crystal & space group & system & method & remark & thermoelectric power (TEP) at 900 K with doping of 1e+18 per cubic centimetre [μV/K] & thermoelectric power (TEP) at 900 K with doping of 1e+19 per cubic centimetre [μV/K] & thermoelectric power (TEP) at 900 K with doping of 1e+20 per cubic centimetre [μV/K] & thermoelectric power (TEP) at 900 K with doping of 1e+21 per cubic centimetre [μV/K] \\
\hline
InGeSe₃ & P3̄1m & hole-type charge carriers & r²SCAN + spin-orbit coupling & The undoped crystal's own electrons and holes change the coefficient by 10 μV/K or more up to 10¹⁸ per cm³ at 900 K, and the second set's often at heavier doping and lower temperature too. Those values hang on the gap, and on giving electrons and holes the same relaxation time. r2SCAN usually makes a gap too narrow. HSE06 gives these bands a gap of 1.38 eV & 664 & 528 & 332 & 144 \\